* Lu3Te2SeH3 in R32: vdW-DF-cx volume per atom 17.2 A^3/atom
* Y2Ni4AlSi3 in C222, bismuth at the silicon position (Bi(Si)) (4-fold site), site fraction 1/9: LDA density of states within about 0.4 eV of the Fermi energy 0.585 states/eV per atom
* Fe5Co4Ge in C2/m, (100) slab, 5.7 Å thick layer: PBEsol+DMFT largest screened d-shell local moment in the paramagnetic phase 2.724 μ_B, instantaneous d-shell moment (maximum over sites) 2.878 μ_B
* Zr2N2Se in P63/mmc, (10-11) slab, 6.1 Å thick layer: PET-OMat-S (machine-learned potential) surface energy 1.38 J/m^2
* RbInPo in Cmcm, (001) slab, 5.5 Å thick layer: HSEsol computed smallest valence-to-conduction band gap at the same k-point 1.579 eV
* LaSc3Al8 in Cm, hafnium at the scandium position (Hf(Sc)) (next to 12 Al, 3 La and 1 Sc), site fraction 1/9: r2SCAN+SOC substitution energy 0.46 eV
* Cs2RuF2IBr3 in Fmm2: HSE06 heat of formation -1.60 eV/atom
* MgTiRh4Zn2 in P4/mmm, neutral zinc vacancy (V(Zn)) (site 2 of 2), 32 atoms/cell: r2SCAN average outward displacement of the defect's nearest neighbors -0.001 angstrom, maximum displacement of a host atom from its unrelaxed position 0.023 angstrom
* BaMgS2, (001) thin film, about 9 Å thick, orientation given in the ordered crystal's axes, with lead in place of the outermost barium: LDA CBM depth below vacuum 4.17 eV
* HfCo6Zn5, (010) thin film, ~12 Å thick ({110} of the parent cubic lattice), outermost Zn replaced by Li: r2SCAN (remark: doubtful: the run may have ended in a false, metastable or unconverged electronic or spin state) vacuum work function 3.29 eV
* Cs3F2Cl in P-3m1, (10-10) surface, 15.2 Å film: HISS CBM depth below vacuum 0.99 eV
* Pt2SnBi in P-6m2, (11-20) slab, 4.2 Å thick layer: HSE06 (remark: doubtful: it includes the strain energy of another functional's geometry) surface energy 0.62 J/m^2